Calculated properties

formula; symmetry; system; theory; remark; classical hole-capture energy barrier from the crossing of the configuration-coordinate curves, initial charge +1 [eV]; Marcus barrier for hole capture in charge state +1 [eV]
β-Ga₂O₃; C2/m, #12; V_O-Li_Ga associate, on the Ga site with 4 O neighbours at a mean 1.84 Å and the O site with 3 Ga neighbours at a mean 1.91 Å, net spin 2 μB at charge +2 and 1 μB at charge +1; HISS; "the host also self-traps holes; such barriers missed their lab check, and real ones can be far lower"; 0.00; 0.01